Calculated properties

crystal, system, functional, remark, smallest Zr-Co spacing around the Zr solute [angstrom], smallest Zr-Si spacing around the Zr solute [angstrom], Bader charge of solute Zr [e], Hirshfeld magnetic moment of the zirconium solute [μB], Voronoi cell volume of the Zr solute [Å³]
atom of zirconium in place of silicon at the coincidence boundary between Si-terminated (111) CoSi2 and Ta-terminated (0001) TaN of the WC structure type, "minimum-energy site, areal solute density 1/0.86 nm⁻², commensurate 7:12 surface cells, θ = 10.9°, ε(TaN) = -2.2%, -2.2%", r²SCAN, "an idealized interface, with no sites tried inside the TaN", 2.42, 2.67, 1.56, 0.00, 16.2